Crystal & Symmetry & System & Functional & Binding energy with respect to the top of the valence band [eV] \\
\hline
CdZn2S3 & Cc & Zn 2p3/2 core level & DFT-HSE06 & 1017.81 \\